Q: What does RPBE give for a 2-atom Al cluster on bare RuO2(110) (unreacted with the surface) (remark: the same calculation in r2SCAN+rVV10 missed its lab check; rests on an intact structure that is metastable against reacting with the surface; the slab's magnetism may be an artefact; the heaped form may be barely stable, or a saddle)?
A: The energy change on going from the flat-lying to the heaped or upright form is 2.75 eV.

Task: estimate the r2SCAN+rVV10 result for a supported Mn_2 cluster on a single layer of MoSe₂ (before reaction with the surface) (remark: this method missed its lab check; rests on an intact structure that is metastable against reacting with the surface).
Answer: energy change on going from the flat-lying to the heaped or upright form 0.67 eV

Q: What does DFT (PBEsol) give for an adsorbed Pd5 cluster on otherwise adsorbate-free wurtzite ZnO(10-10) (before reaction with the surface) (remark: the same calculation in r2SCAN+rVV10 missed its lab check; the flat form isn't level)?
A: The energy change on going from the flat-lying to the heaped or upright form is -0.06 eV.

Task: estimate the r2SCAN+rVV10 result for a supported Sn_3 cluster on a single layer of WS₂ (before reaction with the surface) (remark: this method missed its lab check).
Answer: energy change on going from the flat-lying to the heaped or upright form 0.32 eV

Task: estimate the r2SCAN+rVV10 result for the clean ZrN(100) surface with an adsorbed Ta_6 cluster (before reaction with the surface) (remark: this method missed its lab check; a larger cell may hold a lower, longer shape; the program warned about an electronic state).
Answer: energy change on going from the flat-lying to the heaped or upright form 1.04 eV

Q: What does DFT (PBEsol) give for a 6-atom Zn cluster on θ-TaN(0001) with a full layer of NH in the sites of the next N (before reaction with the surface) (remark: the same calculation in r2SCAN+rVV10 missed its lab check; an idealized termination)?
A: The energy change on going from the flat-lying to the heaped or upright form is -1.36 eV.

Task: estimate the DFT (PBEsol) result for Ir6 cluster adsorbed on the clean (001) surface of monoclinic WO₃ (before reaction with the surface) (remark: the same calculation in r2SCAN+rVV10 missed its lab check).
Answer: energy change on going from the flat-lying to the heaped or upright form -2.38 eV

Q: What does RPBE give for a 4-atom Nb cluster on bare β-Mo₂N(001) (before reaction with the surface) (remark: the same calculation in r2SCAN+rVV10 missed its lab check)?
A: The energy change on going from the flat-lying to the heaped or upright form is 1.99 eV.

Q: What does RPBE give for a 5-atom Ta cluster on Pt(111) (unreacted with the surface) (remark: the same calculation in r2SCAN+rVV10 missed its lab check; rests on an intact structure that is metastable against reacting with the surface)?
A: The energy change on going from the flat-lying to the heaped or upright form is 0.38 eV.

Q: What does rev-vdW-DF2 give for cluster of 4 Re atoms on freestanding single-layer MoS₂ with one S vacancy per 16 top-layer S sites (before reaction with the surface) (remark: the same calculation in r2SCAN+rVV10 missed its lab check; rests on an intact structure that is metastable against reacting with the surface; the flat form isn't level)?
A: The energy change on going from the flat-lying to the heaped or upright form is -1.74 eV.

Q: What does RPBE give for Mg_5 cluster on Ru(0001) fully covered with H occupying the fcc hollow sites (before reaction with the surface) (remark: the same calculation in r2SCAN+rVV10 missed its lab check)?
A: The energy change on going from the flat-lying to the heaped or upright form is 0.38 eV.

Q: What does rev-vdW-DF2 give for Al_5 on hydroxylated monoclinic HfO₂(-111) (2.3 terminal, 2.3 bridging OH per nm²) (before reaction with the surface) (remark: the same calculation in r2SCAN+rVV10 missed its lab check)?
A: The energy change on going from the flat-lying to the heaped or upright form is -0.84 eV.

Task: estimate the RPBE result for the clean RuAl(110) surface with an adsorbed Bi_3 cluster (before reaction with the surface) (remark: the same calculation in r2SCAN+rVV10 missed its lab check; the heaped form may be barely stable, or a saddle).
Answer: energy change on going from the flat-lying to the heaped or upright form 2.40 eV

Task: estimate the DFT (PBEsol) result for a 5-atom Nb cluster on Cu(100) (unreacted with the surface) (remark: the same calculation in r2SCAN+rVV10 missed its lab check).
Answer: energy change on going from the flat-lying to the heaped or upright form 0.20 eV

Task: estimate the RPBE result for a 6-atom silver cluster on oxygen-covered Mo(110) (1/2 monolayer, three-fold hollows, 2×1) (before reaction with the surface) (remark: the same calculation in r2SCAN+rVV10 missed its lab check; a larger cell may hold a lower, longer shape; the flat form isn't level).
Answer: energy change on going from the flat-lying to the heaped or upright form -0.25 eV

Q: What does RPBE give for adsorbed Fe cluster of size n = 6 on Co(0001) (before reaction with the surface) (remark: the same calculation in r2SCAN+rVV10 missed its lab check)?
A: The energy change on going from the flat-lying to the heaped or upright form is 0.23 eV.

Q: What does DFT (PBEsol) give for the clean GaAs(110) surface with an adsorbed Re_4 cluster (before reaction with the surface) (remark: the same calculation in r2SCAN+rVV10 missed its lab check; may include a change of the surface itself; an atom lies within the surface; rests on an intact structure that is metastable against reacting with the surface; the flat form isn't level)?
A: The energy change on going from the flat-lying to the heaped or upright form is 0.61 eV.

Q: What does HSE06+D3(BJ)//r2SCAN+rVV10 give for a 4-atom Co cluster on bare α-MoO3(010) (unreacted with the surface) (remark: the same calculation in r2SCAN+rVV10 missed its lab check; may include a change of the surface itself; an atom lies within the surface; the program warned about an electronic state; the flat form isn't level)?
A: The energy change on going from the flat-lying to the heaped or upright form is -0.05 eV.

Q: What does RPBE give for a 5-atom Zn cluster on Ir(111) (unreacted with the surface) (remark: the same calculation in r2SCAN+rVV10 missed its lab check)?
A: The energy change on going from the flat-lying to the heaped or upright form is 0.40 eV.

Task: estimate the r2SCAN+rVV10 result for a 4-atom Co cluster on CH₃-terminated Si(111), with one CH₃ per top-layer Si atom (before reaction with the surface) (remark: this method missed its lab check; may include a change of the surface itself; an atom lies within the surface; the lowest form lies wholly beneath the top layer; the two forms lie at unlike depths, so it's no preference of shape; its magnetic state differs between methods; the flat form isn't level).
Answer: energy change on going from the flat-lying to the heaped or upright form 3.11 eV

Task: estimate the r2SCAN+rVV10 result for a 5-atom Bi cluster on Al(111) (unreacted with the surface) (remark: this method missed its lab check).
Answer: energy change on going from the flat-lying to the heaped or upright form 0.47 eV